First-principles data

We ran r2SCAN+rVV10 on wurtzite ZnO with uncompensated vacancies on 4.17% of the O sites (stress-free, Zn48O46 cell, uniform polarization reversal through the layered hexagonal structure) and found that its mean anion displacement between the two polarization states, relative to the cations is 1.232 angstrom and its average dynamical charge per anion along the switching path is -2.09 e.

When substitutional N on the O site in amorphous In-Ga-O (In:Ga = 2:1) (charge -1, as a nitride ion, with N bonded to Ga at 1.87 Å, Ga at 1.89 Å, In at 2.14 Å, In at 2.26 Å) is calculated with DFT (r2SCAN) (remark: a learned potential made the glass), the highest harmonic vibrational frequency of the defect atoms (host fixed) is 738 cm^-1 and the Bader charge q_Bader of that N is -1.61 e.

When the reaction Mo(CO)6 → Mo(CO)5* + CO at a full inhibitor layer of methanesulfonic acid (bound by MeSO3H + OH* → CH3SO3* + H2O; 3.4 per nm²), less one molecule per cell, on amorphous SiO₂ with 4.1×10¹⁴ OH/cm² (1.45 nm² supercell) is calculated with r2SCAN+rVV10 (remark: not checked against measurements; one patch of a glass that a learned potential made; the slab has a lower form), the ETS − E(separated reactants) is 0.62 eV, the activation barrier relative to the adsorbed state is 1.51 eV, the ΔETS, inhibited minus uninhibited surface, each at its best site is 0.25 eV, the reaction energy from the separated reactants to the adsorbed products is 0.52 eV and the reaction energy including product desorption, relative to the separated reactants is 0.77 eV.

When Cu2Al3 (space group P-3m1) is calculated with DFT (PBEsol), the cell length a is 4.0974 angstrom and the cell parameter along the c axis is 4.9839 angstrom. When Cu2Al3 (P-3m1) is measured, a = 4.106, c = 5.094 Å (τ3).

When nickel-doped Hf₀.₅Zr₀.₅O₂, monoclinic P21/c polymorph, 9.38% cation-site substitution, 4.69% of O sites vacant as compensation (σ = 0, single SQS configuration, Zr₁₅Hf₁₄Ni₃O₆₁) is calculated with r2SCAN+rVV10 (remark: not checked against measurements), the average ion-clamped dielectric constant ε∞ is 4.67.

When an unsupported 5-cation-layer (111) slab cleaved from ferroelectric o-HfO₂ (Pca21) (polar c axis, coverage of 1 NH₃ per 45 Å² on each face) is calculated with PBEsol on r2SCAN+rVV10 geometries (remark: not checked against measurements; sensitive to the arrangement of H), the difference in vacuum energy level, positively poled face minus negatively poled face is -1.77 eV.

When RuCp2 adsorbed on bare β-Mo2N(001) (molecularly adsorbed at 0.69 per nm²) is calculated with r2SCAN+rVV10 (remark: partly dissociated, with a bond stretched by over 18%; the surface is metastable, as it has a lower form; a bond of the surface opens), the Q_Bader(adsorbate), net is -1.45 e and the adsorption-induced work function change is -0.43 eV.

We ran rev-vdW-DF2//r2SCAN+rVV10 on the reaction HfCp(NMe2)3 → Hf(C5H5)(NMe2)2* + NMe2* (HfCp(NMe2)3 = (cyclopentadienyl)tris(dimethylamido)hafnium) at a full inhibitor layer of butylamine (bound by BuNH2 → C4H10N* + ½ H2; 6.1 per nm²), less one molecule per cell, on pristine Cu(111) (1.48 nm² supercell) (remark: not checked against measurements; a surface atom is drawn up, over an unknown barrier; from a constrained structure, not a true saddle; its electronic state is in doubt) and found that its ETS − E(separated reactants) is 3.99 eV, its activation barrier relative to the adsorbed state is 4.48 eV and its ΔETS, inhibited minus uninhibited surface, each at its best site is 4.18 eV.

We ran B2GP-PLYP-D3(BJ)//ωB97X-D3(BJ) on the gas-phase dissociative ionization e⁻ + AlHEt → AlEt⁺ + H + 2 e⁻ (remark: not checked against measurements) and found that its minimum energy thermochemically required for the reaction at 0 K is 9.36 eV.

When Mg-doped layered hexagonal ZnO (58.3% of cation sites, layers held flat) (σ = 0, single SQS configuration, Mg₂₈Zn₂₀O₄₈) is calculated with r2SCAN+rVV10, the V per cation is 22.07 Å^3 and the axial ratio c/a is 1.232.

We ran rev-vdW-DF2 on Al(N(CH3)2)2(MeCp) adsorbed on Al/Sc-terminated Al3Sc(111) (remark: this method missed its lab check) and found that its binding energy to the surface (negative if bound) is -2.19 eV and its formation energy taking Al(s), CH₄(g), NH₃(g) and H₂(g) as the reference states is 7.53 eV.

We ran ωB97M(2)//PBE0-D3(BJ) on the gas-phase reaction Sc(acac)3 → Sc(acac)2 + acac (acac: acetylacetonate) (remark: not checked against measurements) and found that its reaction enthalpy at 298 K is 496.2 kJ mol⁻¹.

When the Al adatom on Al/Hf-terminated CrB-type HfAl(001) (ideal cut) is calculated with DFT (PBEsol) (remark: the same calculation in r2SCAN missed its lab check on pure metals' adatoms; this ideal face wouldn't be stable in equilibrium), the barrier height for migration along the [100] direction is 0.45 eV and the migration barrier across [100] is 1.69 eV.

When a Zn atom (neighbours O at 1.90, 1.98 and 2.00 Å; nearest metal Zn at 2.80 Å; 1.91 Å from the defect) at an O vacancy (charge +1; the missing O was bonded to 1 In and 2 Zn; nearest metals Zn at 1.7 Å, Zn at 1.9 Å, In at 2.4 Å, In at 3.4 Å and Zn at 3.6 Å) in amorphous In-Zn-O with In:Zn = 1:1 is calculated with HSE06 on r2SCAN geometries (remark: not checked against measurements; a learned potential made the glass; it may ionize in a larger cell; the isotropic part lacks core polarization; this form is never the stable one in HSE06), the contact hyperfine coupling to the Zn-67 nucleus is 180 MHz, the smallest-magnitude principal component of the zinc-67 hyperfine interaction is 170 MHz, the ⁶⁷Zn hyperfine tensor eigenvalue of second-largest magnitude is 173 MHz and the ⁶⁷Zn hyperfine principal value (largest in magnitude) is 198 MHz.

When a nitrogen–gallium divacancy (VN–VGa) in wurtzite GaN (space group No. 186) (charge +2, spin 1, about Cs symmetry, nucleus: Ga with 4 N at 1.89 to 1.98 Å, 3.29 Å from the atom with the most spin, mean of 2 alike) is calculated with PBEsol on HSE06 geometries (remark: the isotropic part lacks core polarization), the Fermi contact term for ⁶⁹Ga is -18.4 MHz and the ⁶⁹Ga anisotropic hyperfine parameter b (A∥ = a + 2b) is 0.71 MHz.

When interstitial Al in α-SnO (space group P4/nmm) (in the growth that favours it most, with chemical potentials relative to the elements of -4.02 eV for Al) is calculated with r2SCAN+rVV10 with HSE06 band edges (remark: an unsure finite-size correction; a lower state may be missing; the defect may not keep this charge in a larger cell; not checked against measurements), the defect formation energy ΔHD,q (q = +2, EF = EV) is 4.49 eV.